Simulation summary

Sc4RhPt2 [No. 166] by r2SCAN => absorption cross section per unit volume of a small sphere in water from 400 to 700 nm 22 μm²/μm³, absorption cross section per unit volume of a small sphere in water from 700 to 1350 nm 5.2 μm²/μm³
YTiTaO6 [No. 14] by r2SCAN => C11 313 GPa, C12 149 GPa, C13 96.4 GPa, C22 315 GPa, C23 117 GPa, C33 218 GPa